When Al5RuW2 (P4/mmm) is calculated with MS1, the density of states within about 0.4 eV of the Fermi level is 0.560 states/eV per atom. When a Mn-on-Mg substitution (MnMg) (7-fold site) in Sn3Mg6Ba2 (P31m) (1 in every 18 substituted) is calculated with AM05, the density of states within about 0.4 eV of the Fermi level is 0.398 states/eV per atom, the spin polarisation near the Fermi level is -3.81 %, the net spin moment of the cell is 4.015 μB and the largest spin moment on one atom is 3.978 μB. When Pt4MoV (Pmmm) is calculated with r2SCAN-L, the density of states within about 0.4 eV of the Fermi level is 0.698 states/eV per atom. When RuCoZr2Si2 (C2/m) is calculated with DFT (PBEsol) (remark: doubtful: it relaxed to a cell whose proportions differ from the given one's by over 8%), the density of states within about 0.4 eV of the Fermi level is 0.582 states/eV per atom and the energy of mixing from ZrCoSi and ZrRuSi in the Cmcm structure is -9.321 meV/atom. We ran rVV10 on a neutral Re-on-Ta antisite defect (ReTa) (site 2 of 2) in ReTa3Se8 (Imm2) (24 atoms per supercell) (remark: doubtful: the average over energy may be far from the value at the Fermi level itself, and can even change the other way) and found that its density of states within about 0.4 eV of the Fermi level is 0.201 states/eV per atom. When CoNb2Si2 (Immm) is calculated with DFT (r2SCAN), the density of states within about 0.4 eV of the Fermi level is 0.589 states/eV per atom, the shear modulus (Hill average) is 139.2 GPa, the Young's modulus (Hill average) is 345.3 GPa, the Poisson's ratio (Hill average) is 0.240, the longitudinal speed of sound in a polycrystal is 7.561 km/s and the transverse speed of sound in a polycrystal is 4.420 km/s. When Ir2Si (Pnma) is calculated with DFT (PBEsol), the density of states within about 0.4 eV of the Fermi level is 0.482 states/eV per atom. We ran DFT-LDA on Ag8PdZnAl2 (Cm) (close pair) and found that its density of states within about 0.4 eV of the Fermi level is 0.304 states/eV per atom. When TiZr4N5 (R-3m) is calculated with hybrid DFT (HSE06), the density of states within about 0.4 eV of the Fermi level is 0.290 states/eV per atom. We ran SOGGA11 on InCo8Zr3 (P3m1) and found that its density of states within about 0.4 eV of the Fermi level is 1.329 states/eV per atom, its spin polarisation near the Fermi level is -15.66 % and its largest spin moment on one atom is 0.541 μB. When Rh4Fe16Mo3Cr (P-43m) is calculated with DFT (r2SCAN) (remark: doubtful), the density of states within about 0.4 eV of the Fermi level is 0.825 states/eV per atom, the spin polarisation near the Fermi level is -27.11 %, the largest spin moment on one atom is 3.183 μB and the energy of mixing from CrFe4Rh and MoFe4Rh in the F-43m structure is -3.290 meV/atom. We ran hybrid DFT (HSE06) on a neutral Ga-on-Ir antisite defect (GaIr) (5-fold site) in GaIr3Y2Si4 (P-4m2) (30 atoms per supercell) (remark: doubtful: the average over energy may be far from the value at the Fermi level itself, and can even change the other way) and found that its density of states within about 0.4 eV of the Fermi level is 0.318 states/eV per atom. We ran r2SCAN+D3(BJ) on a vanadium-on-Nb substitution in niobium monosulfide (P3m1) (1 in every 18 substituted) and found that its density of states within about 0.4 eV of the Fermi level is 0.575 states/eV per atom. When Sn4Au2Pd (C2/m) is calculated with DFT (PBEsol), the density of states within about 0.4 eV of the Fermi level is 0.404 states/eV per atom. When a Sr-on-Ti substitution (SrTi) (12-fold site) in Ti5Se4 (I4/m) (1 in every 15 substituted) is calculated with hybrid DFT (HSE06), the density of states within about 0.4 eV of the Fermi level is 0.535 states/eV per atom. When a Ru-on-Cu substitution (RuCu) (site 2 of 2) in famatinite-type Cu3AsSe4 (1 in every 12 substituted) is calculated with hybrid DFT (HSE06), the density of states within about 0.4 eV of the Fermi level is 0.207 states/eV per atom. We ran vdW-DF-C09 on a neutral Ge-site vacancy (VGe) in NiLaGe (P4/nmm) (24 atoms per supercell) and found that its density of states within about 0.4 eV of the Fermi level is 0.837 states/eV per atom. When N substituting for O (site 2 of 4) in IrBi3O7 (Cmcm) (1 in 28) is calculated with DFT-LDA, the density of states within about 0.4 eV of the Fermi level is 0.290 states/eV per atom. When a neutral Nb-on-Ge antisite in Nb3Ge2 (P4/mbm) (30-atom cell) is calculated with r2SCAN+rVV10, the density of states within about 0.4 eV of the Fermi level is 0.524 states/eV per atom. When ZnIr4Ca2Si3 (P-4m2) is calculated with DFT-LDA, the density of states within about 0.4 eV of the Fermi level is 0.352 states/eV per atom. We ran DFT (r2SCAN) on AlAu14Mg (P4/mmm) and found that its density of states within about 0.4 eV of the Fermi level is 0.306 states/eV per atom. We ran r2SCAN+SOC on a neutral Pt-on-Rh antisite defect (Pt_{Rh}) in PtRhV2 (Cmmm) (32 atoms per supercell) and found that its density of states within about 0.4 eV of the Fermi level is 0.821 states/eV per atom. We ran r2SCAN+SOC on a Zn-on-Al substitution (ZnAl) in Al4RhIr3 (I4/mmm) (1 in every 16 substituted) and found that its density of states within about 0.4 eV of the Fermi level is 0.223 states/eV per atom. We ran DFT (PBEsol) on a neutral Ru vacancy in RuPt (R-3m) (32-atom cell) and found that its density of states within about 0.4 eV of the Fermi level is 1.275 states/eV per atom. When Al3Ru2 (I4/mmm) is calculated with GAM, the density of states within about 0.4 eV of the Fermi level is 0.392 states/eV per atom. We ran DFT (r2SCAN) on PtSn2TaSe8 (Pm) and found that its density of states within about 0.4 eV of the Fermi level is 0.217 states/eV per atom. We ran hybrid DFT (HSE06) on Ta substituting for Nb in NbVInC (P-3m1) (1 in 8) and found that its density of states within about 0.4 eV of the Fermi level is 0.404 states/eV per atom. When a Cu-on-Mg substitution (CuMg) (site 2 of 5) in Mg15Sb (P-6m2) (1 in every 45 substituted) is calculated with optB88-vdW, the density of states within about 0.4 eV of the Fermi level is 0.351 states/eV per atom. We ran hybrid DFT (HSE06) on PtNi2Al3 (P-3m1) and found that its density of states within about 0.4 eV of the Fermi level is 0.301 states/eV per atom. When GaZn2Ir4Ti (P4/mmm) is calculated with DFT (r2SCAN), the density of states within about 0.4 eV of the Fermi level is 0.190 states/eV per atom. We ran OFR2 on Li substituting for Ag (site 2 of 2) in AuAg2GeSe4 (I-4) (1 in 8) and found that its density of states within about 0.4 eV of the Fermi level is 0.508 states/eV per atom. We ran DFT (PBEsol) on Ir substituting for Pt in L12 Fe3Pt (Pm-3m) (1 in 8) and found that its density of states within about 0.4 eV of the Fermi level is 1.318 states/eV per atom, its spin polarisation near the Fermi level is -16.47 %, its net spin moment of the cell is 62.55 μB and its largest spin moment on one atom is 2.608 μB.